We ran r2SCAN on B4RuZr3 (No. 47) and found that its theoretical density is 7.16 g/cc, its signed distance to the hull of all other phases (positive above) is 57 meV/atom, its cohesive energy (E_coh) is 6.94 eV/atom and its D(EF) is 0.22 per eV per atom.

We ran r2SCAN on Pt9Si (No. 51) and found that its theoretical density is 19.31 g/cc, its signed distance to the hull of all other phases (positive above) is 2 meV/atom, its cohesive energy (E_coh) is 5.82 eV/atom and its D(EF) is 1.25 per eV per atom.

We ran r2SCAN on AlBBeO4 (No. 62) and found that its theoretical density is 3.57 g/cc, its signed distance to the hull of all other phases (positive above) is 269 meV/atom and its cohesive energy (E_coh) is 6.24 eV/atom.

When InSSi (No. 160) is calculated with r²SCAN+rVV10, the theoretical density is 3.86 g/cc, the signed distance to the hull of all other phases (positive above) is 102 meV/atom and the cohesive energy (E_coh) is 3.88 eV/atom.

When Cr2PdRb2Te4 (No. 69) is calculated with r²SCAN+rVV10, the theoretical density is 5.20 g/cc, the signed distance to the hull of all other phases (positive above) is 56 meV/atom and the cohesive energy (E_coh) is 3.29 eV/atom.

When Pt2Si3 (No. 194) (non-spin-polarized) is calculated with r2SCAN, the theoretical density is 9.91 g/cc, the cohesive energy (E_coh) is 5.61 eV/atom and the D(EF) is 0.243 per eV per atom.

We ran r2SCAN on Co3Mg3Sc2 (No. 164) and found that its theoretical density is 4.04 g/cc, its signed distance to the hull of all other phases (positive above) is 52 meV/atom, its cohesive energy (E_coh) is 3.55 eV/atom and its D(EF) is 0.67 per eV per atom.

When O6Ru2V (No. 4) is calculated with r²SCAN+U, the theoretical density is 6.26 g/cc and the signed distance to the hull of all other phases (positive above) is 13 meV/atom.

When BaCo4Pt2 (No. 147) is calculated with r2SCAN, the theoretical density is 10.46 g/cc, the signed distance to the hull of all other phases (positive above) is 57 meV/atom, the cohesive energy (E_coh) is 4.93 eV/atom and the D(EF) is 0.41 per eV per atom.

We ran r2SCAN on C2NbTi (No. 166) and found that its theoretical density is 6.39 g/cc, its signed distance to the hull of all other phases (positive above) is 7 meV/atom, its cohesive energy (E_coh) is 7.43 eV/atom and its D(EF) is 0.30 per eV per atom.

We ran r2SCAN on YGa2 (P6/mmm) and found that its theoretical density is 6.07 g/cc, its signed distance to the hull of all other phases (positive above) is -63 meV/atom, its cohesive energy (E_coh) is 4.04 eV/atom and its D(EF) is 0.36 per eV per atom.

We ran r2SCAN on Fe4MnN5 (No. 119) and found that its theoretical density is 5.32 g/cc, its signed distance to the hull of all other phases (positive above) is 26 meV/atom, its cohesive energy (E_coh) is 4.79 eV/atom and its D(EF) is 0.17 per eV per atom.

When molybdenum monosulfide (No. 6) is calculated with r²SCAN+rVV10, the theoretical density is 6.13 g/cc, the signed distance to the hull of all other phases (positive above) is 53 meV/atom, the cohesive energy (E_coh) is 5.23 eV/atom and the D(EF) is 0.20 per eV per atom.

We ran r²SCAN+U on NiO6Y3 (No. 14) and found that its theoretical density is 5.15 g/cc and its signed distance to the hull of all other phases (positive above) is 57 meV/atom.

When Hg2Ni2O7 (Fd-3m) is calculated with r2SCAN, the theoretical density is 8.92 g/cc, the signed distance to the hull of all other phases (positive above) is 147 meV/atom, the cohesive energy (E_coh) is 3.23 eV/atom and the D(EF) is 0.34 per eV per atom.

We ran r2SCAN on CsRbAg2(NO3)2F2 (P-6m2) and found that its theoretical density is 4.15 g/cc and its cohesive energy (E_coh) is 3.59 eV/atom.

We ran r2SCAN on Si6Zr (No. 63) and found that its theoretical density is 3.22 g/cc, its signed distance to the hull of all other phases (positive above) is 36 meV/atom, its cohesive energy (E_coh) is 5.06 eV/atom and its D(EF) is 0.09 per eV per atom.

We ran r2SCAN on GeIrO4 (P2/c) and found that its theoretical density is 9.15 g/cc, its signed distance to the hull of all other phases (positive above) is 136 meV/atom and its cohesive energy (E_coh) is 4.98 eV/atom.

When Ti7Ru6Os3Sb4 (R-3m) is calculated with r2SCAN, the theoretical density is 10.27 g/cc, the signed distance to the hull of all other phases (positive above) is 25 meV/atom and the cohesive energy (E_coh) is 5.92 eV/atom.

We ran r2SCAN on CuNiV2 (No. 139) and found that its theoretical density is 7.70 g/cc, its signed distance to the hull of all other phases (positive above) is 107 meV/atom, its cohesive energy (E_coh) is 4.50 eV/atom and its D(EF) is 0.85 per eV per atom.

When Cr4Si3 (No. 33) is calculated with r2SCAN, the theoretical density is 5.66 g/cc, the signed distance to the hull of all other phases (positive above) is 37 meV/atom, the cohesive energy (E_coh) is 4.18 eV/atom and the D(EF) is 0.39 per eV per atom.

We ran r2SCAN on Si3SrW5 (No. 99) and found that its theoretical density is 11.51 g/cc, its signed distance to the hull of all other phases (positive above) is 175 meV/atom, its cohesive energy (E_coh) is 6.23 eV/atom and its D(EF) is 0.42 per eV per atom.

When Al2In3N5 (No. 33) is calculated with r2SCAN, the theoretical density is 5.70 g/cc, the signed distance to the hull of all other phases (positive above) is 569 meV/atom and the cohesive energy (E_coh) is 3.98 eV/atom.

When Hf3N5Sc (No. 63) is calculated with r²SCAN+rVV10, the theoretical density is 10.24 g/cc, the signed distance to the hull of all other phases (positive above) is 21 meV/atom and the cohesive energy (E_coh) is 7.36 eV/atom.